DFT results

r2SCAN+rVV10 predicts that BaCaAsF (space group P4/nmm, tetragonal) has a bulk modulus B of 39 GPa.

DFT-r2SCAN predicts that Ti6MnP2 (space group P-62m, hexagonal) has a bulk modulus B of 142 GPa.

DFT-r2SCAN predicts that CrMn2GaC (space group P4/mmm, tetragonal) has a bulk modulus B of 146 GPa.

DFT-r2SCAN predicts that Ir2CuAl4 (space group R-3m) has a bulk modulus B of 174 GPa.